Simulation summary

PBEsol predicts that the (11-20) surface of rhombohedral InGa4As4Sb [R3m] (thickness t = 6.2 Å) has an IP of 4.9 eV.
PBEsol gives CoTa3S6 [P6322] a volume per atom of 16 Å3/atom.
optB88-vdW predicts that the V_Se^× defect (site 4 of 4) in monoclinic WMo3S4Se4 [Cm] (24-atom host supercell, chemical potentials taken from the elemental phases) (remark: doubtful: it includes the strain energy of another functional's geometry) has a formation enthalpy of 2.6 eV.
MACE-MPA-0 (machine-learned potential) predicts that Y2PBrCl2 [Pmmm] has a ΔE_f of -1.8 eV/atom.
PBE predicts that Sr4TeSe3 [Pm-3m] has a transverse acoustic velocity v_T in polycrystalline form of 2.421 km/s and a Debye temperature from elastic constants of 248.0 K.
LDA predicts that Pb substituting for Ba (site 3 of 3) in Ba4Nb2O9 [P63/m] (1 in 8) (remark: doubtful: it includes the strain energy of another functional's geometry) has a substitutional energy of 3.9 eV.
LDA gives a (110) film of BN (about 8 Å thick, with In for the outermost B) an average DOS within approximately ±0.2 eV of the Fermi level of 0.264 states/eV per atom.
PBE gives the (11-20) surface of trigonal B3N2P [P3m1] (thickness t = 5.5 Å) an IP of 5.1 eV.
PBE predicts that the (0 1 0) surface of orthorhombic BaSrZn2O2S2 [Amm2] (thickness t = 9.6 Å) has an IP of 4.2 eV.
LDA gives orthorhombic TiGeSi [Fdd2] an average DOS within approximately ±0.2 eV of the Fermi level of 0.361 states/eV per atom.
CHGNet 0.3.0 (machine-learned potential) gives the (1 0 0) surface of orthorhombic Sr2Pt2Cd [Immm] (thickness t = 6.8 Å) a γ_surf of 0.6 J m⁻².
MACE-MPA-0 (machine-learned potential) predicts that TiVSi4 [F222] (remark: without LO-TO splitting) has a highest phonon wavenumber at q = 0 (without LO–TO splitting) of 411 cm⁻¹.
HSE06@PBE predicts that monoclinic BiSbS3 [Cm] has a calculated direct band gap of 1.176 eV.
PBEsol gives a free-standing 2D crystal of orthorhombic Mo2SSe3 [Pmn21] (2-layer slab) (remark: doubtful) an IP of 5.4 eV.
PBEsol predicts that the (001) surface of MnFeO2 [I41/amd] (4.5 Å film) (remark: doubtful: it includes the strain energy of another functional's geometry) has a γ_surf of 0.7 J m⁻².
PBEsol gives hexagonal FeCo2 [P-6m2] an a of 2.442 Å, a unit cell dimension c of 12.02 Å, a crystal density of 9.290 g/cc, an average nearest-neighbor distance ⟨d_NN⟩ of 2.439 Å and a minimum interatomic distance of 2.435 Å.